DFT results

| crystal | space group | method | formation energy per atom [eV atom⁻¹] |
|---|---|---|---|
| MnNp2I8 | #12 | r2SCAN+U+rVV10 | -1.2 |
| Ta4Cu3 | #191 | r2SCAN | 0.0 |